Computed values

1. Au6Cu5In (space group No. 10), (001) slab, t_film = 19.9 Å: HSE06 theoretical band-gap energy 0.0 eV
2. bismuth selenoiodide (space group No. 11), freestanding sheet, 1-layer: r²SCAN+D3(BJ) cleaving energy 0.2 J m-2
3. Pd6Cu2Ge (space group No. 12), substitutional arsenic on the germanium site (As_Ge), sublattice concentration 1/4: PBEsol average DOS within approximately ±0.4 eV of the Fermi level 0.591 states/eV per atom
4. Sc2CuC2 (space group No. 12): r2SCAN formation energy -0.3 eV per atom
5. CaAuAs (space group No. 186), (11-20) slab, t_film = 4.4 Å: LDA (remark: doubtful: it includes the strain energy of another functional's geometry) specific surface energy 1.0 J m-2
6. Nb3Mo9S6As2Se16 (space group No. 150), pair in the middle configuration: r²SCAN+D3(BJ) average DOS within approximately ±0.4 eV of the Fermi level 0.381 states/eV per atom, defect pairing energy (negative when pairing is favourable) 0.085 eV
7. Sr2P (space group No. 166), (11-20) slab, t_film = 6.7 Å: HSE06 theoretical band-gap energy 0.0 eV
8. LaPd2Zn2 (space group No. 69): r2SCAN cell length a 5.819 angstrom, cell parameter along the b axis 5.832 angstrom, cell parameter along the c axis 11.45 angstrom, crystallographic density D_x 8.246 g/cm^3, ⟨d_NN⟩ 2.687 angstrom, mean Zn–neighbor distance (8 nearest neighbors) 2.735 angstrom
9. RuPt2Al4 (space group R-3m), Co substituting for Pt, 1 in 8: PBEsol average DOS within approximately ±0.4 eV of the Fermi level 0.382 states/eV per atom
10. TaPd5Zn4 (space group No. 123): HSE06 average DOS within approximately ±0.4 eV of the Fermi level 0.272 states/eV per atom
11. CaMgAu2, (10-10) surface slab, film thickness ~9 Å, plane indexed on the ordered lattice: LDA average DOS within approximately ±0.2 eV of the Fermi level 0.421 states/eV per atom
12. In2GaAs2Sb (space group No. 164), substitutional germanium on the gallium site (Ge_Ga), sublattice concentration 1/4: PBEsol average DOS within approximately ±0.4 eV of the Fermi level 0.470 states/eV per atom
13. In3AlP4 (space group No. 166), (11-20) slab, t_film = 9.5 Å: rVV10 work function Φ 5.0 eV
14. rutile germanium oxide (space group No. 136), substitutional vanadium on the germanium site, sublattice concentration 1/8: r2SCAN cell length a 4.413 angstrom, cell parameter along the c axis 2.887 angstrom, average distance from the dopant site to its 6 nearest neighbors 1.914 angstrom, relative change in volume per atom 0.684 %
15. phosphorus pentabromide (space group No. 57), (001) slab, t_film = 8.4 Å: HISS+SOC ionisation energy 6.8 eV
16. Rb3KH4 (space group No. 221): DD-RSH-CAM theoretical largest spacing between adjacent energy levels near the Fermi level 5.351 eV, theoretical electronic gap between occupied and empty levels 5.351 eV
17. silver tetracyanoborate (space group No. 215), substitutional arsenic on the carbon site (As_C), sublattice concentration 1/16: r2SCAN net magnetic moment of the simulation cell (spin only) 1 μ_B, max. atomic spin moment m_s 0.158 μ_B
18. ThSiSe (space group No. 139), neutral selenium vacancy (V_Se), calculated in a cell of 30 atoms: GAM average DOS within approximately ±0.4 eV of the Fermi level 0.340 states/eV per atom
19. Zr2TiC2 (space group No. 12), neutral zirconium vacancy (V_Zr) (5-fold site), relative to the pure elements, supercell of 30 atoms: SevenNet-l3i5 (machine-learned potential) formation energy 5.5 eV
20. huntite-type DyAl3B4O12, neutral oxygen vacancy (V_O) (site 1 of 3), calculated in a cell of 40 atoms: r2SCAN net magnetic moment of the simulation cell (spin only) 10 μ_B, max. atomic spin moment m_s 4.809 μ_B
21. Nb6VPt (space group I4/mmm): PBEsol (remark: without LO-TO splitting) top zone-centre optical mode 253 1/cm
22. GeSiC (space group No. 164), neutral silicon antisite on the germanium site (Si_Ge), calculated in a cell of 24 atoms: HSE06 average DOS within approximately ±0.4 eV of the Fermi level 0.049 states/eV per atom
23. Y2AsSb (space group No. 194), (11-20) slab, t_film = 4.2 Å: r2SCAN theoretical lowest direct band-gap energy E_dir 1.107 eV
24. V2Co (space group No. 140): PBEsol volume per atom 12 Å³/atom
25. Ni2PTe2 (space group P63/mmc): r²SCAN+D3(BJ) average DOS within approximately ±0.4 eV of the Fermi level 0.512 states/eV per atom
26. Nb2CSi (space group No. 194): r2SCAN cell length a 3.228 angstrom, cell parameter along the c axis 12.34 angstrom, crystallographic density D_x 6.739 g/cm^3, ⟨d_NN⟩ 2.324 angstrom, minimum atomic pair distance r_min 2.215 angstrom
27. Ta2WSe4Te2 (space group No. 156), neutral boron interstitial (B_i), relative to the pure elements, supercell of 36 atoms: SevenNet-l3i5 (machine-learned potential) (remark: doubtful: it includes the strain energy of another functional's geometry) formation energy 1.6 eV
28. Mg4MnSTe4 (space group No. 82), (100) slab, t_film = 19.7 Å: r2SCAN (remark: doubtful: it includes the strain energy of another functional's geometry) specific surface energy 0.7 J m-2
29. 4H-zinc(II) sulfide, substitutional calcium on the zinc site (Ca_Zn) (site 2 of 2), sublattice concentration 1/16: HSE06 (remark: doubtful: it includes the strain energy of another functional's geometry) ΔE_sub -1.4 eV
30. Ta3B2 (space group No. 127), (101) slab, t_film = 7.2 Å: PET-OMat-S (machine-learned potential) specific surface energy 3.5 J m-2
31. W3Ta2NbPt6 (space group No. 12): PBEsol volume per atom 15 Å³/atom
32. NbPd3Zn2 (space group P4/mmm), (110) surface, 8.0 Å film: r2SCAN specific surface energy 1.8 J m-2